- calcium monosilicide (CaSi), slab cut parallel to the (001) plane, thickness ≈ 10 Å, Ba substituted for the outermost Ca: DFT-r2SCAN (remark: doubtful) near-Fermi-level density of states (DOS, window half-width ≈ 0.2 eV) 0.302 states/eV per atom
- (010)-oriented Sn8AuNi surface [C222, #21], 11.4 Å thick film: DFT (LDA) (remark: doubtful) near-Fermi-level density of states (DOS, window half-width ≈ 0.2 eV) 0.459 states/eV per atom
- NiAl, (110) film, about 8 Å thick, with Mn for the outermost Al: DFT-PBEsol near-Fermi-level density of states (DOS, window half-width ≈ 0.2 eV) 0.628 states/eV per atom, spin polarisation in the vicinity of the Fermi level -15.84 %, largest local spin magnetic moment μ_spin 3.619 μ_B
- (10-10)-oriented Al4Li5 surface [P-3m1, #164], 3.8 Å thick film: PBE+D3(BJ) near-Fermi-level density of states (DOS, window half-width ≈ 0.2 eV) 0.441 states/eV per atom
- (11-20)-oriented CoFeMn surface [P3m1, #156], 4.8 Å thick film: DFT (LDA) (remark: doubtful) near-Fermi-level density of states (DOS, window half-width ≈ 0.2 eV) 1.745 states/eV per atom
- praseodymium (Pr) [P6_3/mmc, #194]: PBEsol+U near-Fermi-level density of states (DOS, window half-width ≈ 0.2 eV) 1.504 states/eV per atom, average v_F 3.566 10⁵ m/s, spin polarisation in the vicinity of the Fermi level 0.67 %, largest local spin magnetic moment μ_spin 2.146 μ_B [measured: Pr (α-dcph, P63/mmc): ordered moment = 0.36 μB (for Pr)]
- silver (Ag) [R-3m, #166], (0001) face, 14.2 Å thick film: DFT-PBEsol near-Fermi-level density of states (DOS, window half-width ≈ 0.2 eV) 0.292 states/eV per atom
- (010)-oriented Sn8AuPd surface [C222, #21], 17.3 Å thick film: DFT-r2SCAN (remark: doubtful) near-Fermi-level density of states (DOS, window half-width ≈ 0.2 eV) 0.418 states/eV per atom
- nickel (Ni): DFT-r2SCAN near-Fermi-level density of states (DOS, window half-width ≈ 0.2 eV) 1.225 states/eV per atom, average v_F 3.560 10⁵ m/s, spin polarisation in the vicinity of the Fermi level -76.96 %, largest local spin magnetic moment μ_spin 0.793 μ_B [measured: ordered moment = 0.6 μB (fcc, for Ni, 0 K, neutron diffraction)]
- (110)-oriented B2 cobalt aluminide surface, 12.0 Å thick film: DFT-PBE near-Fermi-level density of states (DOS, window half-width ≈ 0.2 eV) 0.510 states/eV per atom
- (100)-oriented NiRhAs surface [P4/nmm, #129], 8.9 Å thick film: DFT-PBEsol near-Fermi-level density of states (DOS, window half-width ≈ 0.2 eV) 0.535 states/eV per atom
- (100)-oriented ordered CoGe0.5Si0.5 surface [C2/m, #12], 11.6 Å thick film: DFT-PBE near-Fermi-level density of states (DOS, window half-width ≈ 0.2 eV) 0.678 states/eV per atom
- ordered Hf0.5Ti0.5N [Pmmn, #59]: DFT-PBE near-Fermi-level density of states (DOS, window half-width ≈ 0.2 eV) 0.341 states/eV per atom, Hill shear modulus 139.4 GPa, VRH-averaged elastic modulus E 354.2 GPa, Poisson's ratio (Voigt–Reuss–Hill average) 0.271, polycrystalline longitudinal sound velocity 6.709 km s⁻¹, S-wave velocity of the polycrystalline material 3.763 km s⁻¹
- Co2ZnSn [P4/mmm], (110) surface, 8.6 Å film: DFT-PBE near-Fermi-level density of states (DOS, window half-width ≈ 0.2 eV) 0.824 states/eV per atom, spin polarisation in the vicinity of the Fermi level -19.29 %, largest local spin magnetic moment μ_spin 0.209 μ_B
- (10-10)-oriented NbTa2C3 surface [P-3m1, #164], 8.2 Å thick film: DFT (LDA) near-Fermi-level density of states (DOS, window half-width ≈ 0.2 eV) 0.354 states/eV per atom
- (010)-oriented ordered W0.5Mo0.5GeSi surface [Amm2, #38], 9.3 Å thick film: r2SCAN+SOC near-Fermi-level density of states (DOS, window half-width ≈ 0.2 eV) 0.451 states/eV per atom
- (110)-oriented GaAuLi2 surface [F-43m, #216], 6.5 Å thick film: DFT-r2SCAN near-Fermi-level density of states (DOS, window half-width ≈ 0.2 eV) 0.355 states/eV per atom
- PbTaSe2 [P-6m2, #187]: DFT-PBEsol near-Fermi-level density of states (DOS, window half-width ≈ 0.2 eV) 0.434 states/eV per atom, average v_F 4.945 10⁵ m/s
- ZrCuSi2 [P4/nmm], (100) surface, 5.5 Å film: DFT-PBEsol near-Fermi-level density of states (DOS, window half-width ≈ 0.2 eV) 0.543 states/eV per atom
- CsRb [P21/m], (010) surface, 8.4 Å film: DFT-PBEsol (remark: doubtful: the k-mesh, or the interpolation on it, may be too coarse) near-Fermi-level density of states (DOS, window half-width ≈ 0.2 eV) 0.963 states/eV per atom
- (001)-oriented PdCo surface [Fd-3m, #227], 5.6 Å thick film: DFT-PBE near-Fermi-level density of states (DOS, window half-width ≈ 0.2 eV) 1.429 states/eV per atom, spin polarisation in the vicinity of the Fermi level -70.28 %, largest local spin magnetic moment μ_spin 2.056 μ_B
- MoSnS2Se2 [Pm, #6]: PBE+D3(BJ) near-Fermi-level density of states (DOS, window half-width ≈ 0.2 eV) 0.364 states/eV per atom
- RhCo2, (001) film, about 12 Å thick ({110} on the underlying cubic axes), with Pt for the outermost Co: DFT-PBE near-Fermi-level density of states (DOS, window half-width ≈ 0.2 eV) 1.390 states/eV per atom, spin polarisation in the vicinity of the Fermi level -17.46 %, largest local spin magnetic moment μ_spin 1.825 μ_B
- (100)-oriented Ga3Co surface [P4_2/mnm, #136], 15.7 Å thick film: DFT-PBE near-Fermi-level density of states (DOS, window half-width ≈ 0.2 eV) 0.505 states/eV per atom
- 1T-titanium ditelluride [P-3m1, #164]: DFT-r2SCAN near-Fermi-level density of states (DOS, window half-width ≈ 0.2 eV) 0.419 states/eV per atom, average v_F 4.051 10⁵ m/s
- ordered Zn0.5Cd0.5O [P4/mmm, #123]: LDA+U near-Fermi-level density of states (DOS, window half-width ≈ 0.2 eV) 0.117 states/eV per atom
- Al3Cu2, slab cut parallel to the (0001) plane, thickness ≈ 10 Å, Ir substituted for the outermost Al: DFT-PBEsol (remark: doubtful) near-Fermi-level density of states (DOS, window half-width ≈ 0.2 eV) 0.578 states/eV per atom
- NiAl2 [Immm], (001) surface, 12.0 Å film: DFT-PBE near-Fermi-level density of states (DOS, window half-width ≈ 0.2 eV) 0.510 states/eV per atom
- NiFeB2 [Pmc2_1, #26]: DFT-PBE (remark: doubtful) near-Fermi-level density of states (DOS, window half-width ≈ 0.2 eV) 0.234 states/eV per atom
- (11-20)-oriented delta-tungsten mononitride surface, 10.0 Å thick film: PW91 near-Fermi-level density of states (DOS, window half-width ≈ 0.2 eV) 0.426 states/eV per atom
- (010)-oriented NbTiZrN3 surface [Imm2, #44], 6.6 Å thick film: DFT-PBEsol near-Fermi-level density of states (DOS, window half-width ≈ 0.2 eV) 0.387 states/eV per atom
- copper (Cu), (111) face, 10.3 Å thick film: BLYP near-Fermi-level density of states (DOS, window half-width ≈ 0.2 eV) 0.308 states/eV per atom